{"formula": "fragmentation of adsorbed COOH into CO and OH adspecies on Si-terminated Mo3Si(110)", "xc": "rev-vdW-DF2", "remark": "the saddle is mainly another motion than the bond's breaking", "C–O distance in the transition state, breaking bond [Å]": 1.45, "magnitude of the imaginary frequency at the transition state in the rigid-slab approximation [cm^-1]": 96, "total net Bader charge of the adsorbed species in the TS geometry [e]": -0.57, "ZPE correction to Ea,fwd [eV]": -0.05}
{"formula": "CCHCHC(C)O* → CCHCHCC* + O* on Ir(211)", "xc": "rev-vdW-DF2", "remark": "the barrier may be far too high, as the path may not begin at the reactant's lowest pose", "C–O distance in the transition state, breaking bond [Å]": 1.96, "magnitude of the imaginary frequency at the transition state in the rigid-slab approximation [cm^-1]": 379, "total net Bader charge of the adsorbed species in the TS geometry [e]": -1.27, "ZPE correction to Ea,fwd [eV]": -0.05}
{"formula": "the reaction HCOOH* → HCO* + OH* on Mo(110) precovered with 10.7 O per nm²", "case": "1.12 nm² cell", "xc": "rev-vdW-DF2", "remark": "the layer has a lower arrangement that the search missed; the barrier may be far too high, as the path may not begin at the reactant's lowest pose; counts from the reactant's rearranged layer; the top may be too high, as its layer is in a higher form than the reactant's", "C–O distance in the transition state, breaking bond [Å]": 1.75, "magnitude of the imaginary frequency at the transition state in the rigid-slab approximation [cm^-1]": 271, "total net Bader charge of the adsorbed species in the TS geometry [e]": -0.88, "ZPE correction to Ea,fwd [eV]": -0.06}
{"formula": "the reaction CH2C(CH2)CH2O* → tmm* + O* on Ru(10-11)", "case": "tmm: trimethylenemethane", "xc": "rev-vdW-DF2", "C–O distance in the transition state, breaking bond [Å]": 1.93, "magnitude of the imaginary frequency at the transition state in the rigid-slab approximation [cm^-1]": 464, "total net Bader charge of the adsorbed species in the TS geometry [e]": -1.07, "ZPE correction to Ea,fwd [eV]": -0.09}